Calculated properties

Calculations on zb-AlN:Ga with Ga on 50% of cation sites (zero stress, one Al₂₄Ga₂₄N₄₈ special quasirandom structure (SQS)) with HSE06 on r2SCAN+rVV10 geometries (remark: this method missed its lab check) yield a calculated bandgap energy (counting any defect levels) of 4.21 eV.
Calculations on the detachment of N(CH₃)₂ from the Mo center of Mo(N(CH₃)₂)(NH₂)* yielding Mo(NH₂)* and N(CH₃)₂* on the Mo/N termination of β-Mo₂N(001) with rev-vdW-DF2 (remark: this method puts whole depositions too far uphill) yield a surface reaction energy ΔE, each adsorbate in its own cell of 0.99 eV.
Calculations on an O atom (bonded to 2 In and 1 Zn; 3.72 Å from the defect) at an O vacancy holding two H (charge 0; as two H on metals; the missing O was bonded to 3 In; nearest metals In at 1.9 Å, In at 2.2 Å, In at 2.3 Å, Zn at 2.9 Å and Zn at 3.2 Å) in amorphous 4:2:3 indium-gallium-zinc oxide with r2SCAN (remark: not checked against measurements; a learned potential made the glass; with the core hole its sign may differ) yield an O 1s binding energy shift without final-state effects, relative to the O average in the defect-free film of -0.35 eV and an initial-state ΔBE(O 1s) vs. the same atom without the defect of -0.02 eV.
With PBEsol, we obtain for an adsorbed Ta monomer at a type-B step (triangular microfacet) on Cu(111) (remark: the same calculation in r2SCAN+rVV10 missed its lab check on metal adatoms; the adatom is metastable, as it's lower once it enters or rearranges the surface; functionals disagree on its spin) an energy change on adsorbing a free atom at the step's foot (negative if bound) of -6.161 eV.
With r2SCAN, we obtain for wurtzite Al0.75Sc0.25N with Ca on 4.17% of the cation sites and Hf on 4.17% of the cation sites (stress-free, one quasi-random Al32Sc12Hf2Ca2N48 cell) an ε_⊥(0) relative to c at fixed strain of 9.52 and a clamped static relative permittivity along the c axis of 12.90.
Calculations on H(As) in cubic BAs (charge state 0, optimized geometry with off-center H) with HSE06 (partly with r2SCAN force constants) + T-matrix and Boltzmann transport (remark: the same calculation in r2SCAN missed its lab check; rough, as it's largely extrapolated to long waves; from a small supercell, whose images affect the defect strongly) yield a phononic thermal conductivity at 300 K with 1 × 10²¹ defects per cubic centimetre of 34.0 W/mK.
Calculations on Asᵢ in monoclinic HfO₂ (#14) (at the lowest point of the migration energy curve) with PBEsol (remark: not checked against measurements) yield a P_min (q = -1, E_F at VBM), lowest principal value of the elastic dipole tensor P_ij (P > 0 for expansion) of 9.7 eV, an intermediate principal double-force moment of the defect (elastic dipole, positive = expansive), charge -1, Fermi level at the top of the valence band of 17.1 eV and a largest elastic dipole eigenvalue at charge -1, Fermi energy at the valence-band maximum (positive if the lattice expands) of 26.9 eV.
Calculations on the C–Lu pair (neutral atoms, isolated) (most stable electronic state found, E = 0 for the dissociated atoms) with scalar-relativistic r2SCAN (remark: not checked against measurements) yield a V(r = 0.5 Å) of 646.8 eV, a V(r = 0.6 Å) of 359.6 eV, a V(r = 0.7 Å) of 206.2 eV, a V(r = 0.8 Å) of 118.2 eV, a V(r = 0.9 Å) of 67.57 eV and a V(r = 1 Å) of 38.59 eV.